DFT results

formula, symmetry, theory, result
LiAcCl4, I4_1/a, r2SCAN+rVV10, avg. Bader charge (Li) 0.91 e; avg. Bader charge (Ac) 2.29 e; avg. Bader charge (Cl) -0.80 e
CaAgAu2, Pmmn, r2SCAN meta-GGA, avg. Bader charge (Ca) 1.42 e; avg. Bader charge (Ag) -0.02 e; avg. Bader charge (Au) -0.70 e
GaV4Te4Se4, F-43m, r2SCAN meta-GGA, avg. Bader charge (Ga) 0.63 e; avg. Bader charge (V) 1.26 e; avg. Bader charge (Te) -0.59 e; avg. Bader charge (Se) -0.83 e
LiLaP4O12, C2/c, r2SCAN meta-GGA, avg. Bader charge (Li) 0.91 e; avg. Bader charge (La) 2.38 e; avg. Bader charge (P) 3.88 e; avg. Bader charge (O) -1.57 e
Nd3IrO7, Pm, r2SCAN meta-GGA, avg. Bader charge (Nd) 2.21 e; avg. Bader charge (Ir) 2.03 e; avg. Bader charge (O) -1.24 e
Sc2Se, P63/mmc, r2SCAN meta-GGA, avg. Bader charge (Sc) 0.74 e; avg. Bader charge (Se) -1.48 e
Sr2CaReO6, P21/c, r2SCAN meta-GGA, avg. Bader charge (Sr) 1.63 e; avg. Bader charge (Ca) 1.56 e; avg. Bader charge (Re) 2.85 e; avg. Bader charge (O) -1.28 e
Sr3Rh2Bi4, C2/m, r2SCAN+rVV10, avg. Bader charge (Sr) 1.36 e; avg. Bader charge (Rh) -0.72 e; avg. Bader charge (Bi) -0.66 e
SrPd2GeSi, I4mm, r2SCAN meta-GGA, avg. Bader charge (Sr) 1.41 e; avg. Bader charge (Pd) -0.68 e; avg. Bader charge (Ge) -0.20 e; avg. Bader charge (Si) 0.15 e
BaPtBi, P-6m2, r2SCAN+rVV10, avg. Bader charge (Ba) 1.33 e; avg. Bader charge (Pt) -1.08 e; avg. Bader charge (Bi) -0.25 e
α-nickel(II) molybdate, -, r2SCAN+U, avg. Bader charge (Ni) 1.42 e; avg. Bader charge (Mo) 2.84 e; avg. Bader charge (O) -1.07 e
La2Ru3Al, P63/mmc, r2SCAN meta-GGA, avg. Bader charge (La) 1.19 e; avg. Bader charge (Ru) -1.15 e; avg. Bader charge (Al) 1.07 e
CrRh, C2/m, r2SCAN meta-GGA, avg. Bader charge (Cr) 0.70 e; avg. Bader charge (Rh) -0.70 e
Ba2PdAgSb2, P-6m2, r2SCAN+rVV10, avg. Bader charge (Ba) 1.33 e; avg. Bader charge (Pd) -0.71 e; avg. Bader charge (Ag) -0.38 e; avg. Bader charge (Sb) -0.79 e
Ni2CoGa, C2/m, r2SCAN meta-GGA, avg. Bader charge (Ni) -0.19 e; avg. Bader charge (Co) 0.03 e; avg. Bader charge (Ga) 0.34 e
LaScNi2Ge2, P-3m1, r2SCAN meta-GGA, avg. Bader charge (La) 1.53 e; avg. Bader charge (Sc) 1.55 e; avg. Bader charge (Ni) -0.63 e; avg. Bader charge (Ge) -0.91 e